Calculations on Sc3As2Te [C2/m] with r2SCAN yield a formation energy per atom of -1.5 eV per atom.
Calculations on YAl3N4 [Cm] with r2SCAN yield a formation energy per atom of -1.4 eV per atom.